Formula & Symmetry & System & Theory & Remark & Isotropic ²⁹Si hyperfine coupling a [MHz] & Axial ²⁹Si hyperfine coupling b (A∥ = a + 2b) [MHz] \\
\hline
diamond cubic silicon & Fd$\bar{3}$m & V$_{\mathrm{Si}}$–S$_{\mathrm{Si}}$ center, charge +1, spin 1/2, about Cs symmetry, nucleus: Si with 3 Si at 2.36 to 2.48 Å, 3.66 Å from the atom with the most spin, mean of 2 alike & PBEsol on HSE06 geometries & the isotropic part lacks core polarization & -41.9 & -2.63 \\